formula; symmetry; case; functional; remark; result
amino-functionalized (001) facet of monoclinic-phase HfO₂, carrying 3.8 NH₂ bridges and 3.8 OH bridges per nm²; -; "N atom (in F2N; bonded to 2 F, and to N of the surface) of reacted NF3 (split into F2N (on N) and F (on Hf)), surface concentration Γ = 0.95 nm⁻²"; r2SCAN+rVV10; "the surface is metastable, as it has a lower form; other products may be lower"; "minimum N–F bond length 1.39 Å; largest bonded N–F distance 1.44 Å; N–N bond distance to the substrate surface 1.39 Å; height h above the top non-H atom of the adsorbate-free slab 2.1 Å"
isolated Ti_ad on W(110) (biaxial tension, ε = 1.5%); -; -; r2SCAN+rVV10; -; "shortest distance to an W atom at the transition state of the lowest-barrier hop 2.52 Å; transition-state height above the clean surface's topmost atom, for the lowest-barrier hop 2.03 Å; Bader charge at the transition state of the lowest-barrier hop 0.82 e; absolute value of the Hirshfeld-projected spin moment on the adatom, easiest-hop TS 1.29 μ_B"
inward hopping of N at the Mo (100) facet; -; 10.1 N/nm² adlayer (8/cell), weakest-bound atom, subsurface ≤ 2.15 Å deep → 2.15–4.3 Å deep, most stable site of each range, rest on the surface; rev-vdW-DF2; not checked against measurements; "overall energy barrier without zero-point correction 1.85 eV; zero-point vibrational energy (ZPVE) correction to the barrier height -0.01 eV; attempt frequency at 300 °C 5.7e+12 s⁻¹"
interstitial Na near the interface of SiO2 on Si(001) (model 2); -; 0.3 Å into the amorphous SiO2 from interface 1, bonded to 5 O at charge +1, Fermi level at the VBM of Si, against bcc Na; r2SCAN; "one site in one model; not checked against measurements"; ΔEf, charge state +1 -1.90 eV
amorphous SiO₂ with 1.4 × 10¹⁴ free OH groups/cm²; -; "etch step (*O)2SiF2 + HF(g) + HF(g) → (*O)SiF3 + *OH + HF(g) (HF breaking the Si-O back bond, with a second HF as the proton's relay; once the site has reacted with 1 HF), Si site, starting coordination 2 F (1.58, 1.58 Å) + 2 O (1.59, 1.61 Å), rupture of the 1.59 Å bond, lateral cell area 1.45 nm²"; HSE06-D3(BJ)//r2SCAN+rVV10; "r2SCAN+rVV10 missed its lab check on barriers; one patch of a glass that a learned potential made; one site of one small amorphous model; other bonds change too; the surface is metastable, as it has a lower form"; "ΔE‡ relative to the adsorbed reactants 1.38 eV; transition-state energy relative to the separated reactants 0.46 eV"
amorphous MgSiO3; -; one Ar atom, at one cell's bottleneck, in a ring of 5 Mg, 2 Si and 7 O atoms, centred 1.27 Å from the nearest atom of the undisturbed glass, closest contact Ar to O 2.48 Å; r2SCAN+rVV10; "a learned potential made the glass; bonds of the glass change"; "hop length 6.6 Å; maximum net displacement of a glass atom in the jump over the barrier 0.8 Å; ETS − E(shallower site) for that single hop at coarser settings 1.57 eV; diffusion barrier of that individual hop from its more stable site, with coarser settings 2.41 eV"
product complex of the gas-phase protolysis Ru(acac)2(CO)2 + HCl → Ru(acac)Cl(CO)2 + Hacac; -; "singlet; Hacac: acetylacetone (enol), acac: acetylacetonate"; ωB97X-D3(BJ); -; "ΔS(298 K, 1 bar) relative to separated reactants -132.5 J/(mol K); sum of Hirshfeld charges on the atoms of the first reactant 0.21 e"
amorphous In-Ga-Zn-O (In:Ga:Zn = 4:1:1); -; "O atom (of a hydroxyl; neighbours In at 2.11 Å (which has 6 O), In at 2.29 Å (6 O), In at 2.38 Å (6 O); H at 0.980 Å; 0.98 Å from the defect) at interstitial H (charge +1; as a hydroxyl; nearest metals In at 2.4 Å, In at 2.6 Å, In at 2.7 Å, Ga at 2.8 Å and Ga at 2.8 Å)"; r2SCAN with half a core hole; "such values missed their lab check; a learned potential made the glass; includes a lasting rearrangement of the glass"; "shift in the O K-edge absorption threshold with respect to the same atom without the defect 2.03 eV; shift of the intensity-weighted mean energy of the O K-edge absorption vs. the same atom with the defect absent 1.59 eV"
product-side complex on the gas-phase ligand-exchange pathway from WOF₄ + In(CH₃)₃ to WO(CH₃)F₃ + In(CH₃)₂F; -; singlet spin state; ωB97X-V; -; "length of the additional F-In bond between the two reactants 2.27 Å; F-In MBO (additional reactant–reactant bond) 0.22; sum of Hirshfeld charges on the atoms of the first reactant -0.32 e"
alpha-quartz GeO2; P3121; F on O's site next to F on O's site, charge +1, spin 1/2, about C1 symmetry, nucleus: O with 2 Ge at 1.73 to 1.74 Å, 1.73 Å from the atom with the most spin; HSE06; this charge is never the stable one; PAW-sphere p spin population of the atom 0.045 electrons
clean Cu₂O(111); -; "C atom (bonded to H, 2 C and Hf; one of 5 alike) of intact adsorbed HfCp(NMe2)3, surface concentration Γ = 0.81 nm⁻²"; r2SCAN ΔSCF on r2SCAN+rVV10 geometries; "not checked against measurements; another termination may be more stable; the surface is metastable, as it has a lower form; partly dissociated, with a bond stretched by over 18%; less sure, as electrons probably drifted into a level that the hole pulls down"; "C 1s chemical shift ΔEb against C with H, 2 C and Hf neighbours in HfCp(NMe2)3 vapour 0.27 eV; final-state effect on the C 1s binding-energy shift with respect to C bonded to H, 2 C and Hf in gaseous cyclopentadienyltris(dimethylamido)hafnium -1.14 eV"
4H-carborundum; -; S on the C site paired with a C-on-Si antisite defect (S_C–C_Si), 4H polytype, charge +1, Cs symmetry, atom: the defect's C, with 3 C as neighbours; r2SCAN; -; "largest wavenumber from the one-atom partial Hessian (rest of the lattice frozen) 783 1/cm; Einstein wavenumber along the intermediate principal axis (all other atoms fixed) 765 1/cm; ν̃_E (softest axis, all other atoms fixed) 475 1/cm"
a single Pt adatom on Si(100)-(2×1), with one Cl on each dimer atom; -; -; PBEsol; "the same calculation in r2SCAN+rVV10 missed its lab check on metal adatoms; the adatom is metastable, as it's lower once it enters or rearranges the surface"; adsorption energy relative to the free atom (negative = bound) -5.523 eV
tetragonal niobium trialuminide (NbAl₃); I4/mmm, no. 139; He bound to the Nb vacancy, He adjacent to 12 Al; r2SCAN; -; "He vibrational energy ħω (lowest of three modes, frozen host lattice) 52 meV; intermediate ħω of the three localized He modes in a rigid host lattice 52 meV; highest He vibrational frequency ħω in the rigid-lattice approximation 56 meV"
zinc-blende aluminium arsenide; -; Cr on the Al site (Cr_Al), spin state with total moment 3 μB for defect charge 0 and 4 μB for defect charge -1; DD-r2SCAN; such values missed their lab check; "PL band width W(0 K) for electron capture by the 0 state 0.14 eV; FWHM at 0 K of the luminescence from hole capture by a centre of charge -1 0.15 eV"
a-HfO₂-coated WSe₂ monolayer; -; "Se vacancy with added 2 F (charge 0; 1.3 Å into the monolayer WSe2 from the interface; nearest its centre are F at 1.0 Å, F at 1.4 Å and W at 2.6 Å) in a stack"; PBEsol on HSE06+D3(BJ) geometries; "atoms' shifts narrowly missed their lab check; one small model of the interface"; "change in initial-state Se 3d binding energy caused by the defect at one atom 3.2 Å from its centre 0.17 eV; change in initial-state Se 3d binding energy caused by the defect at one atom 3.4 Å from its centre 0.19 eV; defect-induced O 1s XPS binding energy shift in the initial-state approximation for the one atom of the lower-valued of 2 types located 3.5 Å from the center of the defect -0.40 eV; defect-induced initial-state O 1s binding-energy shift for one atom 3.5 Å from the defect center (higher-valued of 2 site types at that distance) -0.23 eV; change in initial-state Se 3d binding energy caused by the defect at one atom 3.5 Å from its centre 0.20 eV; change in initial-state Se 3d binding energy caused by the defect at one atom 3.6 Å from its centre 0.21 eV"
amorphous In-Ga-Zn-O (In:Ga:Zn = 2:3:1); -; "Ga atom (with a share of the trapped electrons; neighbours O at 1.87, 1.88 and 1.97 Å; nearest metal In at 2.67 Å; 1.79 Å from the defect) at an O vacancy holding one H (charge -1; as H on metal; the missing O was bonded to 1 In and 2 Ga; nearest metals In at 1.8 Å, Ga at 1.8 Å, Ga at 2.4 Å, Zn at 2.8 Å and In at 2.9 Å)"; HSE06 on r2SCAN geometries; "such values missed their lab check; a learned potential made the glass; metals trap two of the electrons, and in HSE06 such forms are almost never as stable as charge +1"; "C_Q(⁷¹Ga) 18.6 MHz; asymmetry ηQ of the quadrupole coupling tensor 0.37"
bare (0001)-oriented cobalt surface; -; "surface Co atom (bonded to 9 Co, and to N of the adsorbate; 0.2 Å above the adsorbate-free surface's top heavy atom) beside intact adsorbed NH3, surface concentration Γ = 1.19 nm⁻²"; RPBE ΔSCF on r2SCAN+rVV10 geometries; "its calibration, in a metal, may not carry over; about the mean of a spin-split line"; Co 2p3/2 core-level binding energy (CLBE, Fermi-level reference, aligned to one measured peak) 778.19 eV
zero-bias MIM junction of FE HfO₂(111) (Pca2_1) with Ru(0001) on both sides; -; 6 cation planes thick, hcp Ru strained to fit the film, abrupt single-domain model, polarization counted from cubic fluorite, with 1/2 H added for each outermost cation at its top interface, at the bottom electrode; RPBE on r2SCAN+rVV10 geometries; "the same calculation in r2SCAN+rVV10 missed its lab check; includes any change in the interface's bonding"; ferroelectric modulation of the electron barrier height (polarisation away from minus towards the electrode) -0.20 eV
bare Ru(0001); -; "surface Ru atom (bonded to 9 Ru, and to O of the adsorbate; 0.1 Å above the adsorbate-free surface's top heavy atom; one of 3 alike) beside intact adsorbed Hf(OiPr)4, coverage 0.63 per nm²"; r2SCAN ΔSCF on r2SCAN+rVV10 geometries; its lab check passed, but had no case like this; "Ru 3d5/2 core-level binding energy (CLBE, Fermi-level reference, aligned to one measured peak) 279.84 eV; Ru 3d5/2 BE shift from the substrate signal -0.16 eV; Ru 3d5/2 BE shift from the substrate line (initial-state part only) -0.08 eV; core-hole screening contribution to the Ru 3d5/2 BE shift relative to the substrate signal -0.08 eV"
InGaZnO₄ in the amorphous phase; -; "In atom (bonded to 5 O; 3.75 Å from the defect) at interstitial H (charge -1; as H on metal; nearest metals In at 1.8 Å, In at 2.2 Å, Zn at 2.4 Å, Ga at 3.1 Å and Ga at 3.3 Å)"; r2SCAN; "such values missed their lab check, which had only other elements; a learned potential made the glass; usually not the lowest form at this charge; includes a lasting rearrangement of the glass"; "C_Q(¹¹⁵In) 240 MHz; asymmetry ηQ of the quadrupole coupling tensor 0.59"
reaction of Sn(CH₃)₄ with CH₃OH to form Sn(CH₃O)(CH₃)₃ and CH₄ in the gas phase; -; -; transition-state theory with Eckart tunneling on PW6B95-D3(BJ)//ωB97X-D3(BJ); the same calculation in ωB97M-V missed its lab check on rates; "common logarithm of the high-pressure limiting rate coefficient in cm³ molecule⁻¹ s⁻¹ at 100 °C -32.2; common logarithm of the high-pressure limiting rate coefficient in cm³ molecule⁻¹ s⁻¹ at 200 °C -28.3; common logarithm of the high-pressure limiting rate coefficient in cm³ molecule⁻¹ s⁻¹ at 300 °C -25.7; common logarithm of the high-pressure limiting rate coefficient in cm³ molecule⁻¹ s⁻¹ at 400 °C -23.8"
hydroxylated α-Al₂O₃(0001) surface with 15.3 bridging OH groups per nm²; -; "C atom (in C10H14IrO4; bonded to 3 H and C; C-C 1.52 Å; one of 2 alike) of the adsorbed product of the step O-H* + Ir(acac)3 → O-Ir(acac)2* + Hacac, surface concentration Γ = 0.73 nm⁻²"; HSE06 ΔSCF on r2SCAN+rVV10 geometries; "not checked against measurements; the product may have lower forms"; core-level C 1s binding-energy shift (relative to C bonded to 3 H and C in gaseous Ir(acac)3) -1.29 eV
O-deficient site (V_O) with added N close to the a-SiO₂/a-InGaZnO₄ interface; -; z = 2.2 Å into amorphous InGaZnO₄, with z = 0 at interface 2; HISS; "one site in one model; the defect moves or rebonds away from this site; an unsure charge correction; a lower structure may be missing; the passivant doesn't stay bonded at the defect; includes a wider rearrangement of the stack; not checked against measurements"; "passivation energy with respect to molecular N₂ for EF at midgap of amorphous InGaZnO₄ (exothermic < 0) 0.68 eV; reaction energy for passivating the defect with NH₃ and liberating 3/2 H₂, Fermi level at the middle of the amorphous InGaZnO₄ band gap (exothermic negative) 1.91 eV"
elementary step RhH(CO)₄* → Rh(CO)₄* + H* on NH-covered Rh(111) with 6.0 preadsorbed NH per nm²; -; simulation cell of 1.01 nm² in the surface plane; harmonic transition-state theory on RPBE//rev-vdW-DF2; "the layer rearranges into a higher form than its reference, and a lower one may exist; may be too fast, as any rise to the separated fragments isn't counted"; log10 γ (reaction probability per gas-phase collision with the surface, no blocking by the layer, 300 °C) 0.0
HF₂⁻-mediated Ti–O bond scission in the TiO₂ model cluster Ti(OH)₃-OTi(OH)₃ in water; -; no extra explicit waters, [etchant] = 1 mol/L, route where the incoming group first coordinates the metal; ωB97M-V/SMD//B3LYP-D4; "this method missed its lab check; the metal has fewer neighbors than in many solids, so may react far more easily than its film; the metal may hold too few waters; with so few waters the barrier may be far off; ωB97M-V's barriers on metals are below measured ones; forms with a further bridge, which can be much lower, were left out"; "gas-phase electronic component of the free-energy barrier at 25 °C 56.2 kJ mol⁻¹; continuum solvation contribution to the Gibbs energy of activation at 25 °C -19.7 kJ mol⁻¹; ZPE contribution to ΔG‡ at 25 °C 2.7 kJ mol⁻¹; thermal enthalpy correction to ΔG‡ (excluding ZPE) at 25 °C -3.8 kJ mol⁻¹; -TΔS term in the Gibbs free energy barrier at 25 °C 9.1 kJ mol⁻¹"
orthorhombic molybdenum mononitride (MoN); Pnma, no. 62; interstitial Au diffusion, b < c < a; r2SCAN; -; "net atomic charge of Au from Bader analysis, lowest-energy state -0.77 e; m_Au, lowest-energy state 0 μ_B; relaxation volume in the lowest-energy state 25.7 Å3; d_min(Au-Mo) in the lowest-energy configuration 2.44 Å; d_min(Au-N) in the lowest-energy configuration 2.71 Å"
amorphous In-Ga-Zn-O (In:Ga:Zn = 3:2:1); -; "O atom (of a hydroxyl; neighbours Ga at 2.02 Å (which has 5 O), In at 2.17 Å (6 O), In at 2.21 Å (6 O); H at 0.994 Å; 0.99 Å from the defect) at interstitial H (charge +1; as a hydroxyl; nearest metals Ga at 2.4 Å, Ga at 2.6 Å, Ga at 2.6 Å, In at 2.6 Å and In at 2.9 Å), 1 eV smearing, energy calibration from the experimental ZnO peak position"; r2SCAN with a full core hole; "such values missed their lab check; a learned potential made the glass"; "E_onset (O K-edge, σ = 0.25 Mb) 533.79 eV; centre of gravity of the oxygen K-edge X-ray absorption spectrum over 528–548 eV 539.97 eV; O K-edge NEXAFS peak position (1st of 3) 535.6 eV; energy of the 2nd of 3 maxima in the oxygen K-edge X-ray absorption spectrum 537.9 eV; energy of the 3rd of 3 absorption maxima at the oxygen K edge 539.9 eV"
metathesis reaction SnH₃Cl + AlH₃ → SnH₄ + AlH₂Cl in the gas phase; -; -; PBE0-D3(BJ)//ωB97X-D3(BJ); not checked against measurements; ΔrH(298 K) -79.4 kJ mol⁻¹
aqueous cleavage of the Ge-O bond of Ge(GeH3)(OH)2-OGeH3 (a cluster model of germanium's native oxide) by water; -; competing associative path, not the lowest found, 3 extra explicit waters, pure water; ωB97M-V/C-PCM//B3LYP-D4; this method missed its lab check; Gibbs free energy of activation ΔG‡ at 25 °C for the greatest climb from the reactants or any previously reached minimum 89.6 kJ mol⁻¹
hexagonal gallium mononitride; -; Mn on the Ga site paired with Ge on the Ga site (Mn_Ga–Ge_Ga), charge +1, spin 2, about C1 symmetry, nucleus: N with 1 Mn at 1.92 Å and 3 Ga at 1.97 Å, 1.92 Å from the atom with the most spin; HSE06; -; "smallest-magnitude principal value of the ¹⁴N hyperfine tensor -1.85 MHz; intermediate-magnitude principal value of the ¹⁴N hyperfine tensor -1.88 MHz; largest-magnitude principal component of the nitrogen-14 hyperfine interaction -7.32 MHz; core-polarization correction to the ¹⁴N Fermi-contact hyperfine coupling 1.46 MHz"
Si₂H₆* → SiH₃SiH₂* + H* on Si-terminated Mo₃Si(110) with 8.9 Si/nm² preadsorbed; -; simulation cell of 1.35 nm² in the surface plane; rev-vdW-DF2; this method missed its lab check on clean surfaces' barriers; "activation energy from the adsorbed reactant 0.51 eV; reverse activation barrier from the separately adsorbed products 1.42 eV; ETS − E(gas-phase reactant) 0.05 eV"